cubic Ba2O6SnZr [No. 225], at 3 GPa; rigid-ion Morse (force field); volume 14.1 Å³/atom
tetragonal AuCu2La3 [No. 123]; hybrid DFT (HSE06); volume 25.8 Å³/atom